Computed values

rhombohedral NiO24P6Sb3 (R3, No. 146) by r²SCAN+U -> ΔH_f -2.1 eV/atom
Sr3Ag4Si4 (Immm) by DFT-r2SCAN -> ΔH_f -0.3 eV/atom
CsEr3Se5 (Pnma) by r²SCAN+rVV10 -> ΔH_f -2.1 eV/atom
orthorhombic N2Pr4Te3 (Pnma, No. 62) by r²SCAN+rVV10 -> ΔH_f -1.8 eV/atom
ZrNb2Rh5 (Pbam) by DFT-r2SCAN -> ΔH_f -0.6 eV/atom
monoclinic BaPtSr4 (C2/c, No. 15) by DFT-r2SCAN -> ΔH_f -0.4 eV/atom
monoclinic Cl12K2Sn5 (C2/m, No. 12) by r²SCAN+rVV10 -> ΔH_f -1.4 eV/atom
Ti2Ni2AlSb (I-42d) by DFT-r2SCAN -> ΔH_f -0.6 eV/atom
cubic AuNZr3 (Pm-3m, No. 221) by DFT-r2SCAN -> ΔH_f -1.1 eV/atom
Rb2ZnAsH (P21/m) by r²SCAN+rVV10 -> ΔH_f -0.5 eV/atom
monoclinic EuI4Mn (P2/m, No. 10) by r²SCAN+U+rVV10 -> ΔH_f -1.3 eV/atom
orthorhombic C14H20CaO2 (Fdd2, No. 43) by r²SCAN+rVV10 -> ΔH_f -0.2 eV/atom
tetragonal Ba4Bi2S (I4/mmm, No. 139) by r²SCAN+rVV10 -> ΔH_f -1.4 eV/atom
Sr2ZnCoO2Se2 (P3m1) by DFT-r2SCAN -> ΔH_f -1.9 eV/atom
tetragonal ordered TiMnRhGe0.5Si0.5 (P-4m2, No. 115) by DFT-r2SCAN -> ΔH_f -0.6 eV/atom
orthorhombic GdI3·9H2O (Pmmn, No. 59) by r²SCAN+rVV10 -> ΔH_f -1.2 eV/atom
LaBi2Sb (P4/mmm) by r²SCAN+rVV10 -> ΔH_f -0.7 eV/atom
cubic CoIn2La6Ru (Fm-3m, No. 225) by DFT-r2SCAN -> ΔH_f -0.4 eV/atom
tetragonal As4Ce3Cu4O2 (I4/mmm, No. 139) by DFT-r2SCAN -> ΔH_f -1.5 eV/atom
Ag5VS4Cl2 (Amm2) by DFT-r2SCAN -> ΔH_f -0.5 eV/atom
monoclinic BiO3Y (C2/m, No. 12) by DFT-r2SCAN -> ΔH_f -2.5 eV/atom
Ca3Rh7Zn2 (R-3m) by DFT-r2SCAN -> ΔH_f -0.4 eV/atom
Mg3Ag4Zn2In2 (P-3m1) by DFT-r2SCAN -> ΔH_f -0.1 eV/atom
Fe2Ni3Ga (P-3m1) by DFT-r2SCAN -> ΔH_f -0.1 eV/atom